PBE+D3(BJ) predicts that GaVGe2 [R3m] (at 3 GPa) has a relative volume change of -3.156 %. PBEsol gives Ba2Ag2CSe [P-6m2] (pressure: 0.5 GPa) a relative volume change of -1.003 %. PBEsol gives Zr3TiO8 [P-4m2] (at 5 GPa) a relative volume change of -2.515 %. LDA predicts that sodium yttrium fluoride [R-3m] (pressure: 7.5 GPa) has a relative volume change of -9.033 %. PBE predicts that 2H-silicon carbide [P63mc] (pressure: 10 GPa) has a relative volume change of -4.221 %. r2SCAN gives TiWO5 [I4mm] (pressure: 12 GPa) a relative volume change of -8.488 %. r2SCAN gives Sn2Si2CGe3 [R3m] (pressure: 3 GPa) a relative volume change of -3.830 %. PBE+D3(BJ) gives Ga4TeSe3 [P3m1] (at 1 GPa) a relative volume change of -3.062 %. PBEsol gives Pb2SnTiO6 [P4/mmm] (pressure: 4 GPa) a relative volume change of -2.148 %. PBE gives Ti3SnS8 [P-4m2] (pressure: 10 GPa) a relative volume change of -10.10 %. rev-vdW-DF2 gives Sn4C3Ge [P3m1] (pressure: 8 GPa) a relative volume change of -7.304 %. PBE gives Sm2TiAlO6 [P4/mmm] (at 4.5 GPa) a relative volume change of -2.345 %. PBEsol gives LuAuSn [P63mc] (pressure: 3 GPa) a relative volume change of -3.082 %. PBEsol predicts that SrSnTi2O6 [P4/mmm] (pressure: 8 GPa) has a relative volume change of -3.810 %. PBE gives Na2CuNbO4 [P-6m2] (pressure: 3 GPa) a relative volume change of -5.043 %. PBE+D3(BJ) gives WMoO2S2 [P-6m2] (pressure: 4 GPa) a relative volume change of -5.341 %.